* HfO2 (space group Pca21), F on O's site next to Ti on Hf's site, charge -1, spin 1, on the O site with 3 Hf at a mean 2.10 Å, about C1 symmetry, nucleus: Hf with 7 O at 2.06 to 2.22 Å, 3.37 Å from the atom with the most spin: r2SCAN on HSE06 geometries (remark: hardly checked against measurements for such a metal; the electron may be partly the host's own; the isotropic part lacks core polarization) isotropic ¹⁷⁷Hf hyperfine coupling a 4.04 MHz, axial ¹⁷⁷Hf hyperfine coupling b (A∥ = a + 2b) -0.19 MHz
* reaction ZrBr4(g) + 4 SiH2I2(g) → ZrSi2(s) + 2 SiBr2(g) + 4 H2(g) + 8 I(g): rev-vdW-DF2 (remark: this method missed its lab check, putting depositions too far uphill) electronic reaction energy 17.01 eV, reaction free energy with each gas at 1 bar (200 °C) 12.36 eV, reaction free energy with each gas at 1 bar (300 °C) 11.42 eV, reaction free energy with each gas at 1 bar (400 °C) 10.48 eV
* amorphous In-Zn oxide (In:Zn = 1:2), In atom (with a share of the trapped electrons; neighbours O at 2.11, 2.17, 2.20 and 2.20 Å; nearest metal Zn at 3.02 Å; 2.08 Å from the defect) at an O vacancy (charge 0; the missing O was bonded to 2 In and 2 Zn; nearest metals Zn at 1.7 Å, In at 2.1 Å, In at 2.1 Å, Zn at 2.7 Å and Zn at 3.3 Å): DFT (r2SCAN) (remark: a learned potential made the glass; it may ionize in a larger cell) gain of s electrons in the atom's sphere (relative to the same atom without the defect) 0.08
* amorphous Ga2O3 (a-Ga2O3), H atom (neighbours Ga at 1.54 Å (which has 3 O); nearest O at 2.48 and 2.61 Å) at interstitial H (charge -1; as H on metal; nearest metals Ga at 1.5 Å, Ga at 2.5 Å, Ga at 2.8 Å, Ga at 3.0 Å and Ga at 3.2 Å): DFT (r2SCAN) (remark: such values missed their lab check, which had only other elements; a learned potential made the glass; usually not the lowest form at this charge; includes a lasting rearrangement of the glass) quadrupole coupling C_Q of ²H 0.082 MHz, field-gradient asymmetry η 0.09
* a-InZnO (In:Zn = 2:1), In atom (neighbours O at 2.08, 2.12, 2.15 and 2.15 Å; H at 1.85 Å; nearest metal Zn at 3.13 Å; 1.85 Å from the defect) at an O vacancy holding two H (charge 0; as two H on metals; the missing O was bonded to 2 In and 2 Zn; nearest metals Zn at 2.1 Å, In at 2.3 Å, In at 2.5 Å, In at 3.0 Å and Zn at 3.3 Å): HSE06 ΔSCF on r2SCAN geometries (remark: not checked against measurements; a learned potential made the glass; includes a lasting rearrangement of the glass) core-level In 3d binding-energy shift (relative to its element's mean in the defect-free film) 0.05 eV
* β-silicon carbide, Mn substitutional on Si (MnSi), 3C polytype, charge -1, spin 2, about Cs symmetry, nucleus: C with 3 Si at 1.82 to 1.86 Å and 1 Mn at 2.01 Å, 2.01 Å from the atom with the most spin, mean of 2 alike: PBEsol on HSE06 geometries isotropic ¹³C hyperfine coupling a -7.33 MHz, axial ¹³C hyperfine coupling b (A∥ = a + 2b) -0.90 MHz, net spin on the atom (in its Voronoi cell) 0.022 electrons
* a-SiO2 surface, OH coverage 4.1 nm⁻², etch step (*O)2SiF2 + HF(g) → (*O)SiF3 + *OH (HF breaking the Si-O back bond, with a neighbouring group of the surface as the proton's relay), initial bond lengths at one Si site: Si–F 1.58 and 1.58 Å, Si–O 1.59 and 1.61 Å, cell area 1.45 nm²: ωB97M-V//r2SCAN+rVV10 with a CCSD(T) cluster correction (remark: not checked against measurements; one patch of a glass that a learned potential made; one site of one small amorphous model; the surface is metastable, as it has a lower form) reaction energy (from the separated reactants to the product) -0.33 eV
* rock salt Al0.75Sc0.25N with Ca on 4.17% of the cation sites and O on 4.17% of the anion sites, stress-free, one quasi-random Al34Sc12Ca2N46O2 cell: DFT (r2SCAN) (remark: not checked against measurements) lattice constant a 4.212 Å